{"formula": "Ca7MnIr2O12", "sg": "R32, no. 155", "xc": "r²SCAN", "calculated gap between occupied and unoccupied bands at the sampled k-points (may overestimate the band gap, reported as 0 below 0.1 eV) [eV]": 0.00}